Calculated properties

amorphous La₂O₃-SiO₂-BaO (molar ratio 37.9:49.7:12.4) | r2SCAN+rVV10 (remark: a learned potential made the glass) | ρ 5.131 g cm⁻³ | modulus of elasticity 72.360 GPa | average cation coordination number 6.070 | average nearest-neighbor bond length 2.335 Å | energy of formation ΔE_f -3.489 eV per atom
amorphous Fe₈₁B₁₀C₉ | r²SCAN (remark: a learned potential made the glass) | ρ 7.37 g cm⁻³